crystal; system; functional; remark; result
chlorinated monoclinic HfO2(-111) surface at a Cl coverage of 9.2 nm⁻²; reaction Hf* + 4 Cl* + 3 CH4(g) → Hf vacancy + HfCl(CH3)3(g) + 3 HCl(g) at a top Hf atom (originally bonded to 4 O and 3 Cl), periodic surface cell, 1.31 nm² in area; ωB97M-V//r2SCAN+rVV10; "r2SCAN+rVV10 missed its lab check on which materials etch; includes the strain of a crowded layer; may include a rearrangement of the surface"; total reaction energy per atom removed 8.22 eV
hydroxylated α-Al2O3(0001) surface with 15.3 bridging OH groups per nm²; "Cl atom (bonded to Si; accepting 2 H bonds from O; one of 2 alike) of intact adsorbed SiH2Cl2, surface concentration Γ = 0.73 nm⁻²"; PBEsol ΔSCF on r2SCAN+rVV10 geometries; "not checked against measurements; a bond of the surface opens"; ΔEB(Cl 2p3/2) relative to Si-bonded Cl in SiH2Cl2 gas -3.57 eV